DFT results

We ran r2SCAN+D3(BJ) on rhombohedral Cd₅S₂SeTe₂ (space group R3m) and found that its calculated Eg is 0.44 eV.
When tetragonal InAlPSb (space group P4̄m2) is calculated with WC, the calculated Eg is 0.17 eV.
When orthorhombic Si₃GeO₈ (space group Pmmm) (uniaxial [100] strain of +1%) is calculated with PBEsol, the calculated Eg is 3.79 eV.
We ran GLLB-SC on an isolated sheet of MoS₂ (in-plane εxx = εyy = +1.6%) and found that its calculated Eg is 2.07 eV.